ZnCN2 (100) (I-42d)/Si3Ge (210) (P-4m2) [diamond structure (310)] heterointerface
functional: r2SCAN+rVV10 with HSE06 band edges
valence offset (film less substrate): -2.23 eV
conduction offset (film less substrate): 1.87 eV

MoSe2 (0001) (P63/mmc)/BN (110) (F-43m) heterointerface
functional: r2SCAN+rVV10 with HSE06 band edges
valence offset (film less substrate): 2.68 eV
conduction offset (film less substrate): -1.71 eV

P42/mmc PtS(112) on R-3 MgTiO3(01-12)
functional: r2SCAN+rVV10 with HSE06 band edges
valence offset (film less substrate): 3.08 eV
conduction offset (film less substrate): -0.623 eV

SrS (100) (Fm-3m)/Cu2O (111) (Pn-3m) heterointerface
functional: r2SCAN+rVV10 with HSE06 band edges
valence offset (film less substrate): -1.07 eV
conduction offset (film less substrate): 0.398 eV

I4/m CsAgO(110) on F-43m AlP(110)
functional: r2SCAN+rVV10 with HSE06 band edges
valence offset (film less substrate): 0.759 eV
conduction offset (film less substrate): 1.23 eV

I-42d AgInSe2(110) on Fm-3m RbH(110)
functional: r2SCAN+rVV10 with HSE06 band edges
valence offset (film less substrate): 1.29 eV
conduction offset (film less substrate): -1.73 eV

C2 BaTi2O5(10-1) on Fd-3m Ge(110)
functional: r2SCAN+rVV10 with HSE06 band edges
valence offset (film less substrate): -3.17 eV
conduction offset (film less substrate): -0.270 eV

F-43m BeSe(110) on P63mc AlN(10-10), fit 2
functional: r2SCAN+rVV10 with HSE06 band edges
valence offset (film less substrate): 1.51 eV
conduction offset (film less substrate): -0.794 eV